{"compound": "Al19MgMo4", "space_group": "P1", "system": "closely spaced dopants", "method": "GGA-PBEsol", "remark": "doubtful: the reference from which the result counts may be unsound", "pair association energy (negative favors association) [eV]": 0.190}
{"compound": "Nb8ReN9", "space_group": "Cm", "system": "close pair", "method": "HSEsol", "remark": "doubtful: it includes the strain energy of another functional's geometry", "pair association energy (negative favors association) [eV]": 1.004}
{"compound": "YMg7C8N16", "space_group": "P2/m", "system": "far pair", "method": "r²SCAN", "remark": "doubtful: the cell's symmetry or starting geometry may have kept it from a lower structure", "pair association energy (negative favors association) [eV]": -0.059}
{"compound": "Zn2Ag4YSr9", "space_group": "Cm", "system": "well-separated dopants", "method": "r2SCAN+SOC", "remark": "doubtful: it includes the strain energy of another functional's geometry", "pair association energy (negative favors association) [eV]": -0.048}
{"compound": "In3GaZn8La3", "space_group": "P1", "system": "well-separated dopants", "method": "r²SCAN", "remark": "doubtful: the reference from which the result counts may be unsound", "pair association energy (negative favors association) [eV]": -0.004}
{"compound": "Sn7GaSi6Ge10", "space_group": "P1", "system": "well-separated dopants", "method": "PET-OMAD-S (machine-learned potential)", "remark": "doubtful: the cells may differ in a second way, such as a distortion that only some of them made, so their differences needn't come from the stated change", "pair association energy (negative favors association) [eV]": 0.104}
{"compound": "In5Cu10B5Se18Br2", "space_group": "P1", "system": "well-separated dopants", "method": "DFT-LDA", "remark": "doubtful: it includes the strain energy of another functional's geometry", "pair association energy (negative favors association) [eV]": -0.722}
{"compound": "Mo3Ta3S5NSe6", "system": "atomically thin sheet, closely spaced dopants", "method": "SevenNet-l3i5 (machine-learned potential)", "remark": "doubtful: the cells may differ in a second way, such as a distortion that only some of them made, so their differences needn't come from the stated change", "pair association energy (negative favors association) [eV]": -0.661}
{"compound": "BeSe8", "space_group": "P1", "system": "closely spaced dopants", "method": "rev-vdW-DF2", "pair association energy (negative favors association) [eV]": -0.710}
{"compound": "Sn5InO3F3Br3", "space_group": "P1", "system": "well-separated dopants", "method": "GGA-PBEsol", "pair association energy (negative favors association) [eV]": -0.488}
{"compound": "Sn2Sr4PO7", "space_group": "Cmm2", "system": "well-separated dopants", "method": "MS0", "remark": "doubtful: it includes the strain energy of another functional's geometry", "pair association energy (negative favors association) [eV]": -0.860}
{"compound": "Al8IrCu7O16", "space_group": "C2/m", "system": "middle dopant–dopant configuration", "method": "PET-OMat-S (machine-learned potential)", "pair association energy (negative favors association) [eV]": 0.045}
{"compound": "Sn7ZnIr4", "space_group": "Immm", "system": "closely spaced dopants", "method": "r2SCAN+SOC", "remark": "doubtful: it includes the strain energy of another functional's geometry", "pair association energy (negative favors association) [eV]": 0.171}
{"compound": "Al2Ga3B10P15", "space_group": "P1", "system": "closely spaced dopants", "method": "PET-OMat-S (machine-learned potential)", "pair association energy (negative favors association) [eV]": 0.115}
{"compound": "CoSi31", "space_group": "R3", "system": "closely spaced dopants", "method": "PET-OMat-S (machine-learned potential)", "pair association energy (negative favors association) [eV]": 0.602}
{"compound": "IrAl7Pd8", "space_group": "P1", "system": "middle dopant–dopant configuration", "method": "PET-OMAD-S (machine-learned potential)", "remark": "doubtful: the cell, or its vacuum, may be too small for this result", "pair association energy (negative favors association) [eV]": 0.050}
{"compound": "Ni7AgB4", "space_group": "Imma", "system": "middle pair", "method": "HSE12s", "remark": "doubtful: it includes the strain energy of another functional's geometry", "pair association energy (negative favors association) [eV]": -0.233}
{"compound": "Cd8PS5Te2", "space_group": "P-42m", "system": "far pair", "method": "GGA-PBEsol", "pair association energy (negative favors association) [eV]": 0.114}
{"compound": "Al13Ge2P10Sb5", "space_group": "P1", "system": "closely spaced dopants", "method": "HISS", "remark": "doubtful: it includes the strain energy of another functional's geometry", "pair association energy (negative favors association) [eV]": 0.226}
{"compound": "NiMg4B15", "space_group": "P1", "system": "well-separated dopants", "method": "GGA-PBEsol", "remark": "doubtful: the reference from which the result counts may be unsound", "pair association energy (negative favors association) [eV]": -1.060}
{"compound": "SnCd9Se8", "space_group": "Cm", "system": "middle dopant–dopant configuration", "method": "r2SCAN+D3(BJ)-ATM", "remark": "doubtful: it includes the strain energy of another functional's geometry", "pair association energy (negative favors association) [eV]": -0.470}
{"compound": "In7HfPt12", "space_group": "P3m1", "system": "well-separated dopants", "method": "CHGNet 0.3.0 (machine-learned potential)", "pair association energy (negative favors association) [eV]": -0.532}
{"compound": "Zn6Hg2SeS7", "space_group": "P1", "system": "middle dopant–dopant configuration", "method": "r²SCAN", "pair association energy (negative favors association) [eV]": 0.081}
{"compound": "Mg3Cd3Hg9P2Te13", "space_group": "Cm", "system": "close pair", "method": "HSE", "remark": "doubtful: it includes the strain energy of another functional's geometry", "pair association energy (negative favors association) [eV]": -0.109}